Simulation summary

a shorted capacitor of tetragonal (P4mm) BaTiO3 (001) between Pd(001) electrodes, 16 cation planes thick, ending in TiO2 below and BaO above, fcc Pd strained to fit the film, abrupt single-domain model, polarized toward the top interface, reached by spontaneous reversal from the opposite polarity by TASK on r2SCAN+rVV10 geometries (remark: not checked against measurements) -> out-of-plane electric field in the film (negative if it opposes the polarization) 0.3 MV/cm
a shorted capacitor of wurtzite AlN (0001) between Al(001) electrodes, 8 cation planes thick, fcc Al strained to fit the film, abrupt single-domain model by LDA on r2SCAN+rVV10 geometries (remark: not checked against measurements; an electrode reconstructed) -> out-of-plane electric field in the film (negative if it opposes the polarization) 0.0 MV/cm
short-circuited Ru(0001)/Pca2_1-Hf₀.₅Zr₀.₅O₂(111)/Ru(0001) heterostructure, 6 cation planes thick, ordered alloy, hcp Ru strained to fit the film, abrupt single-domain model, polarization counted from cubic fluorite, with 1 O removed for each outermost cation at its top interface, polarized toward the top interface by LDA on r2SCAN+rVV10 geometries (remark: not checked against measurements) -> out-of-plane electric field in the film (negative if it opposes the polarization) -1.6 MV/cm
a shorted capacitor of wurtzite AlN (0001) between N-ended HfN(111) electrodes, 8 cation planes thick, rock-salt HfN strained to fit the film, abrupt single-domain model by self-consistent HSE06 on r2SCAN+rVV10 geometries (remark: not checked against measurements; a hybrid is unreliable in the metal) -> out-of-plane electric field in the film (negative if it opposes the polarization) 9.6 MV/cm
(0001)-oriented wurtzite Al₀.₆₇Sc₀.₃₃N between short-circuited cobalt-terminated CoAl(001) electrodes, 8 cation planes thick, ordered alloy with zigzag chains of the rarer cation, CsCl-type CoAl strained to fit the film, abrupt single-domain model by r2SCAN+rVV10 (remark: not checked against measurements; sensitive to spin) -> out-of-plane electric field in the film (negative if it opposes the polarization) -7.2 MV/cm
short-circuited metal-ferroelectric-metal capacitor of P4mm BaTiO₃(001) with SrO-terminated SrRuO₃(001) as the metal, 17 cation planes thick, ending in TiO2, cubic perovskite SrRuO3 strained to fit the film, abrupt single-domain model, with Hf in place of all the outermost cations at its top interface, polarized toward the top interface by RPBE on r2SCAN+rVV10 geometries (remark: not checked against measurements; a band edge may be pinned at the Fermi level) -> out-of-plane electric field in the film (negative if it opposes the polarization) -2.2 MV/cm
(0001)-oriented wurtzite ZnO between short-circuited niobium-terminated NbN(111) electrodes, 8 cation planes thick, rock-salt NbN strained to fit the film, single domain by LDA on r2SCAN+rVV10 geometries (remark: not checked against measurements; an interface reacted; carriers spilled into the film in r2SCAN+rVV10, so barriers and fields reflect a pinned band edge, not the interface) -> out-of-plane electric field in the film (negative if it opposes the polarization) 4.1 MV/cm
tetragonal P4mm BaTiO₃(001) ferroelectric capacitor with Pt(001) electrodes under short-circuit boundary conditions, 9 cation planes thick, ending in TiO2, fcc Pt strained to fit the film, abrupt single-domain model, polarity named as it started by r2SCAN+rVV10 (remark: not checked against measurements; the film is so thin that its interfaces distort its middle; the film lost most of its polarization as it relaxed; carriers spilled into the film in r2SCAN+rVV10, so barriers and fields reflect a pinned band edge, not the interface) -> out-of-plane electric field in the film (negative if it opposes the polarization) -0.3 MV/cm
(0001)-oriented wurtzite Zn₀.₆₇Mg₀.₃₃O between short-circuited tantalum-terminated TaN(111) electrodes, 8 cation planes thick, ordered alloy with zigzag chains of the rarer cation, rock-salt TaN strained to fit the film, single domain by r2SCAN+rVV10 (remark: not checked against measurements; an interface reacted; carriers spilled into the film in r2SCAN+rVV10, so barriers and fields reflect a pinned band edge, not the interface) -> out-of-plane electric field in the film (negative if it opposes the polarization) -2.6 MV/cm
tetragonal P4mm PbTiO₃(001) ferroelectric capacitor with Pt(001) electrodes under short-circuit boundary conditions, 17 cation planes thick, ending in TiO2, fcc Pt strained to fit the film, abrupt single-domain model, with Sn in place of all the outermost cations at its top interface, polarized away from the top interface by r2SCAN+rVV10 (remark: not checked against measurements) -> out-of-plane electric field in the film (negative if it opposes the polarization) -0.5 MV/cm
a shorted capacitor of wurtzite Al0.67Sc0.33N (0001) between Ti-ended TiB2(0001) electrodes, 8 cation planes thick, ordered alloy with zigzag chains of the rarer cation, AlB2-type TiB2 strained to fit the film, abrupt single-domain model by self-consistent HSE06 on r2SCAN+rVV10 geometries (remark: not checked against measurements; the electrode is strained by up to 6.8%; sensitive to spin; a hybrid is unreliable in the metal) -> out-of-plane electric field in the film (negative if it opposes the polarization) 7.5 MV/cm
a shorted capacitor of monoclinic (P21/c) Hf0.5Zr0.5O2 (001) between W(110) electrodes, 8 cation planes thick, ordered alloy, clamped to the polar phase's lattice, twofold axis a along the polar phase's long axis, bcc W strained to fit the film, abrupt single-domain model by RPBE on r2SCAN+rVV10 geometries (remark: not checked against measurements) -> out-of-plane electric field in the film (magnitude) 0.0 MV/cm
short-circuited Mo(110)/Pca2_1-Hf₀.₅Zr₀.₅O₂(001)/Mo(110) heterostructure, 8 cation planes thick, ordered alloy, bcc Mo strained to fit the film, abrupt single-domain model, polarization counted from cubic fluorite, with W in place of all the outermost cations and 1 O added for each outermost cation at its top interface, polarized away from the top interface by RPBE on r2SCAN+rVV10 geometries (remark: not checked against measurements; the film became distorted at an interface) -> out-of-plane electric field in the film (negative if it opposes the polarization) -3.8 MV/cm
a shorted capacitor of polar (Pca21) Hf0.5Zr0.5O2 (001) between W-ended WN(0001) electrodes, 8 cation planes thick, ordered alloy, NiAs-type WN strained to fit the film, abrupt single-domain model, polarization counted from cubic fluorite by RPBE on r2SCAN+rVV10 geometries (remark: not checked against measurements; the electrode is strained by up to 7.2%) -> out-of-plane electric field in the film (negative if it opposes the polarization) -0.3 MV/cm
a shorted capacitor of tetragonal (P4mm) PbTiO3 (001) between Pd(001) electrodes, 16 cation planes thick, ending in TiO2 below and PbO above, fcc Pd strained to fit the film, abrupt single-domain model, polarized toward the top interface by PBEsol on r2SCAN+rVV10 geometries (remark: not checked against measurements) -> out-of-plane electric field in the film (negative if it opposes the polarization) -1.4 MV/cm
(0001)-oriented wurtzite AlN between short-circuited carbon-terminated TaC(111) electrodes, 8 cation planes thick, rock-salt TaC strained to fit the film, abrupt single-domain model by TASK on r2SCAN+rVV10 geometries (remark: not checked against measurements) -> out-of-plane electric field in the film (negative if it opposes the polarization) 10.7 MV/cm